PBEsol+DMFT gives the (10$\bar{1}$0) surface of Co$_3$AuSn$_2$ [#164] (11.2 Å thick film) a computed E$_{gap}$ of 0.00 eV.
MACE-MPA-0 (machine-learned potential) gives Sn2GeSi [P-3m1] an E$_{form}$ of 0.13 eV per atom.
HSE06 gives the (100) surface of Sr$_2$Pd$_2$Ga [#43] (5.1 Å thick film) a density of states within about 0.2 eV of the Fermi energy of 0.511 states/eV per atom.
HSE06 gives the (110) surface of Ag$_3$Cu$_7$ [#99] (5.8 Å thick film) (remark: doubtful: it includes the strain energy of another functional's geometry) a specific surface energy of 1.12 J m⁻².
MEAM (force field) gives Mn$_2$FeNi [#119] an elastic modulus C$_{44}$ of 67.14 GPa, an isotropic Poisson ratio (VRH) of 0.353, a polycrystalline P-wave velocity of 5.303 km s⁻¹, an isotropic aggregate V$_S$ of 2.529 km s⁻¹ and a Debye characteristic temperature from elastic data of 370.5 K.
r²SCAN+D3(BJ) predicts that Ti$_3$Te$_2$ [#139] has a unit-cell parameter a of 3.502 Å, a unit-cell parameter c of 17.58 Å, a volumetric mass density of 6.144 g cm⁻³, a nearest-neighbor distance averaged over all atoms of 2.802 Å and a mean interlayer distance of 8.789 Å.
r2SCAN gives V$_{10}$MnCuSi$_4$ [#121] (remark: doubtful: the average over energy may be far from the value at the Fermi level itself, and can even change the other way) a density of states within about 0.4 eV of the Fermi energy of 0.682 states/eV per atom.
PBEsol gives Ruddlesden-Popper Sr2HfO4 [I4/mmm] a computed E$_{gap}$ of 3.70 eV.
LDA predicts that Hg substituting for Ag in Cs3KAg2Sb2 [Pm] (1 in 8) (remark: doubtful) has a M$_{tot}$ per cell of 0.000 μB and a maximum local spin moment of 0.000 μB.
PET-OMAD-S (machine-learned potential) gives mercury substituting for zinc in Ba$_3$Zn$_2$Sn$_2$ [#12] (1 out of 8) a substitutional energy of -0.62 eV.
PBEsol gives hafnium substituting for niobium (site 2 of 5) in Nb$_5$CrCN$_5$ [#6] (1 out of 10) (remark: not the ground state) a substitutional energy of -1.10 eV.
PET-OMAD-S (machine-learned potential) gives ZrTaSi [#189] an E$_{form}$ of -0.72 eV per atom.
rVV10 gives antimony substituting for selenium (site 3 of 7) in Ta$_2$W$_2$SSe$_7$ [#156] (1 out of 21) a substitutional energy of 2.03 eV.
r2SCAN gives a neutral missing molybdenum atom (site 5 of 7) in W$_2$Mo$_{13}$ [#2] (30-atom simulation cell) a density of states within about 0.4 eV of the Fermi energy of 0.602 states/eV per atom.
LDA (VWN) gives Ba2PdO3 [Immm] a density of states within about 0.2 eV of the Fermi energy of 0.177 states/eV per atom.
r2SCAN predicts that a neutral missing titanium atom in HfWTi$_2$O$_8$ [#65] (24-atom simulation cell) has a density of states within about 0.4 eV of the Fermi energy of 0.000 states/eV per atom.
HSE06 gives a neutral boron-on-nitrogen antisite defect in SrRh$_2$B$_2$N [#139] (30-atom simulation cell) a density of states within about 0.4 eV of the Fermi energy of 0.211 states/eV per atom.
PBEsol predicts that the (100) surface of Ti$_4$Mo [#87] (7.2 Å thick film) has a specific surface energy of 2.43 J m⁻².
PBEsol predicts that a neutral antimony-on-sulfur antisite defect in Pd$_3$Sb$_2$S$_2$ [#199] (28-atom cell, chemical potentials of the pure elements) has a formation energy of 0.63 eV.
HSE06 gives Sr$_2$P$_2$O$_7$ [#12] a computed min. direct gap of 6.992 eV.
r²SCAN+SOC gives the (100) surface of MgZr$_2$In [#139] (10.9 Å thick film) a work function φ of 3.87 eV.
LDA predicts that the (11$\bar{2}$0) surface of Ti$_2$InN MAX phase (6.1 Å thick film) has a work function φ of 3.36 eV.
TM predicts that Ga substituting for In (site 3 of 4) in In4Sn3O12 [P1] (1 in 8) has a computed widest DOS gap near the Fermi level E$_F$ of 1.460 eV and a computed energy of the lowest unoccupied state relative to the highest occupied state of 1.460 eV. In experiments on In4Sn3O12 (phase not stated), the optical gap is 3.5 eV (film, 1e+21 carriers per cm³, 298 K, rough value, sputtered at room temperature, degenerate n-type, optical transmission).
r²SCAN+rVV10 gives the (010) surface of InGaNAs [#8] (9.2 Å thick film) an ionization potential of 4.65 eV.
PBEsol predicts that the (100) surface of SrIrCoB$_2$ [#119] (3.7 Å thick film) (remark: doubtful) has a work function φ of 4.72 eV.
PBEsol predicts that Hg substituting for Zn in CaAu2AgZn2 [P-3m1] (1 in 12) has a density of states within about 0.4 eV of the Fermi energy of 0.353 states/eV per atom.
HSE06 predicts that PrRu2P2 [I4/mmm] has a computed E$_{gap}$ of 0.00 eV.
MACE-MPA-0 (machine-learned potential) predicts that Mg$_2$CuAl [#99] has a lowest optical phonon frequency at Γ (imaginary shown as negative) of 118.8 cm^-1.
HSE06 predicts that the (001) surface of BaCuSi [#198] (9.8 Å thick film) has a work function φ of 2.88 eV.
HSE06 gives a (010) thin film of MgPdF$_4$ (thickness ≈ 13 Å, indexed as {110} in the underlying tetragonal cell, Br substituted for the outermost F) a work function φ of 7.12 eV.
vdW-DF2 gives BaPdZnSb2 [P4/nmm] (remark: doubtful: it includes the strain energy of another functional's geometry) an E$_{form}$ of -0.47 eV per atom.
r2SCAN predicts that the neutral sodium self-interstitial in Na$_2$CdSnO$_4$ [#10] (32-atom simulation cell) has a maximum host-atom displacement of 0.579 Å.